Computed values

Compound; Space group; System; Functional; Result
KLaZrSnO₆; No. 113; -; MACE-MPA-0+D3(BJ) (machine-learned potential); V/N 14 Å³/atom
NiAg₂CuIn₂; No. 156; (0001)-plane biaxial strain: -4.5%; MACE-MPA-0 (machine-learned potential); "strain energy 35.38 meV/atom; average in-plane stress (tensile positive) -6.763 GPa"